Calculations on trigonal CuBiSb₂ (P-3) with r2SCAN+rVV10 yield a magnetization M of 0.00 μB per atom.
Calculations on monoclinic K₂C₂N₈·2H₂O (P2₁/c) with r2SCAN+rVV10 yield a magnetization M of 0.00 μB per atom.
Calculations on tetragonal Cu₂FeAlTe₄ (P-4m2) with r2SCAN+rVV10 yield a magnetization M of 0.00 μB per atom.
Calculations on hexagonal BaWF₈ (P-62m) with r²SCAN yield a magnetization M of 0.00 μB per atom.
Calculations on orthorhombic Ge₂TeS₆ (C222₁) with r2SCAN+rVV10 yield a magnetization M of 0.00 μB per atom.
With r²SCAN, we obtain for MnIr (P63/mmc) a magnetization M of 0.00 μB per atom.
With r²SCAN, we obtain for monoclinic DyCrGeO₅ (C2/c) (remark: 4f moments left out) a magnetization M of 0.00 μB per atom.
With r²SCAN, we obtain for tetragonal Sr₄CoFeN₄ (P4/mmm) a magnetization M of 0.00 μB per atom.
With r²SCAN, we obtain for tetragonal Mn₃CoH (P4/mmm) a magnetization M of 1.09 μB per atom.
Calculations on tetragonal LiMnP (P4/nmm) with r²SCAN yield a magnetization M of 0.00 μB per atom.
With HSE, we obtain for orthorhombic SnOF₂ (Immm) a magnetization M of 0.00 μB per atom.
Calculations on tetragonal VPd₅Se (P4/mmm) with GGA-PBEsol yield a magnetization M of 0.24 μB per atom.